Calculations on the elementary step CHCHCCH* + * → CHCCHC* + H* on Ru(101̄5) with optB88-vdW//rev-vdW-DF2 (remark: not checked against measurements) yield a ΔE_rxn (species adsorbed separately) of -0.17 eV.
With optB88-vdW//rev-vdW-DF2, we obtain for the elementary step Al(CH₃)I* + * → AlI* + CH₃* on Mo(111) (remark: this method puts whole depositions too far uphill) a ΔE_rxn (species adsorbed separately) of -0.07 eV.